Computed values

When a stack of amorphous ZrO2 between TiN(001) electrodes (interface 1) is calculated with r²SCAN (remark: one small model of the interface; the same calculation in HSE06 failed its lab check on electron barriers), the hole injection barrier from the electrode Fermi level into the oxide valence band is 3.25 eV.
We ran LDA on polar orthorhombic (Pca21) Hf0.5Zr0.5O2 with La on 12.5% of the cation sites, Ge on 6.25% of the cation sites and compensating vacancies on 3.12% of the O sites (stress-free, one quasi-random Hf13Zr13La4Ge2O62 cell) (remark: not checked against measurements; the polar phase is strongly distorted) and found that its average high-frequency dielectric constant ε∞ is 5.17.